Calculated properties

When Al2Cu4Y in I4/mmm, no. 139 is calculated with mBEEF, the computed bandgap is 0.0 eV.
We ran HSE06 on Ca6SeTe5 in C2/m and found that its computed bandgap is 2.4 eV.
We ran HSE06 on Ge2Mo2Si8W3 (001) in C2/m, no. 12 (11.4 Å slab) and found that its computed bandgap is 0.0 eV.
When a (100) film of WIr3 (about 9 Å thick ({0001} on the underlying hexagonal axes), with Co for the outermost Ir) is calculated with HISS, the computed bandgap is 0.0 eV.
When Sc2Co2Zn in Immm is calculated with HSE06, the computed bandgap is 0.0 eV.
We ran HSE06 on La5Mg6Sr in Immm, no. 71 and found that its computed bandgap is 0.0 eV.
When bulk CuInS2 (tetragonal, I-42d) is measured, the band gap is 1.5 eV (direct). When CuInS2 (010) in Pnma, no. 62 (9.5 Å slab) is calculated with BLYP, the computed bandgap is 0.5 eV.
When AgPd4Sn (100) in C2/m, no. 12 (8.4 Å slab) is calculated with HSE06, the computed bandgap is 0.0 eV.
We ran PBEsol on V4AuAlC2 in P-6m2 and found that its computed bandgap is 0.0 eV.
When MgSSe2Zn2 (100) in I-4m2, no. 119 (6.0 Å slab) is calculated with HSE06, the computed bandgap is 3.2 eV.
We ran HSE12 on CGaHf2 (11-20) in R-3m, no. 166 (9.8 Å slab) and found that its computed bandgap is 0.0 eV.
When AgPt (010) in Pmmn, no. 59 (4.7 Å slab) is calculated with rMS-RPBEl, the computed bandgap is 0.0 eV.
We ran r²SCAN on the (100) surface of Nb4Au in C2/m (13.4 Å film) and found that its computed bandgap is 0.0 eV.
We ran HSE06 on Sb2SnSr2 (100) in P4/mbm, no. 127 (4.1 Å slab) and found that its computed bandgap is 0.0 eV.
When Pd5Sc4Y (101) in P4/mmm, no. 123 (13.0 Å slab) is calculated with HSE06, the computed bandgap is 0.0 eV.
When the (11-20) surface of Ni7Cu2 in P-31m (4.3 Å film) is calculated with PBEsol+DMFT, the computed bandgap is 0.0 eV.